La3LuAu4O4 [I4mm]; SevenNet-l3i5 (machine-learned potential) (remark: without LO-TO splitting); ω_max(Γ) 510 cm-1
N2ScV [No. 166]; PBEsol (remark: without LO-TO splitting); ω_max(Γ) 652 cm-1
TaRhPtPd [I-4m2]; PBEsol (remark: without LO-TO splitting); ω_max(Γ) 205 cm-1
Ga2SrYZn2 [No. 164]; PET-OMat-S (machine-learned potential) (remark: without LO-TO splitting); ω_max(Γ) 191 cm-1
AsS3Zn [No. 12], in the ZnPS3 lattice; rVV10 (remark: without LO-TO splitting); ω_max(Γ) 403 cm-1
O8Zn6Zr [No. 225]; r2SCAN (remark: without LO-TO splitting); ω_max(Γ) 645 cm-1
Ga2Ge2Y [No. 164]; PBEsol (remark: without LO-TO splitting); ω_max(Γ) 225 cm-1
S3Se5Sn3Ti [No. 156]; r2SCAN+rVV10 (remark: without LO-TO splitting); ω_max(Γ) 336 cm-1